HSE06 run on Sc2S3 (R-3c), (10-10) surface, 5.5 Å film finished: surface energy σ = 0.84 J m-2